Calculated properties

formula, symmetry, system, method, remark, result
Ru3Al2Si, "Cmmm, orthorhombic", -, SevenNet-l3i5 (machine-learned potential), -, Hill shear modulus 70.26 GPa; Young's modulus (Voigt–Reuss–Hill average) 191.0 GPa; Poisson's ratio from the Hill-averaged bulk and shear moduli 0.359; longitudinal wave velocity of the polycrystalline aggregate 6.309 km/s; v_t (polycrystal) 2.956 km/s; Debye characteristic temperature from elastic data 418.6 K
Sn3MgO4, "Amm2, orthorhombic", -, RPA@r2SCAN, -, enthalpy of formation -1.7 eV/atom
MgCd3Hg2S6, "P3m1, trigonal", [11-20] axis strained uniaxially by +0.8%, r²SCAN, -, lowest optical phonon frequency at Γ (imaginary shown as negative) 20.22 cm-1
HfZrPtSe6, P3m1, +1% biaxial strain in the (0001) plane, r2SCAN+rVV10, -, lowest optical phonon frequency at Γ (imaginary shown as negative) 19.98 cm-1
NbCuZn, "Cmcm, orthorhombic", lattice parameters set to NbIrZn values, HSE, -, electronic DOS in a window of about ±0.2 eV centered on the Fermi energy 0.575 states/eV per atom
LaLuCu2O2Se2, P4mm, -1.6% uniaxial strain along [100], r2SCAN+D4, -, static k value 19
Al7NP6, "I-4m2, tetragonal", lattice parameters set to Ga7NP6 values, HSE, without LO-TO splitting, maximum zone-center phonon frequency (no LO-TO splitting) 546 cm-1
SrMgTe2, "R-3m, rhombohedral", -, GLLB-SC, -, harmonic average of the effective mass of holes over crystal directions 0.384 m₀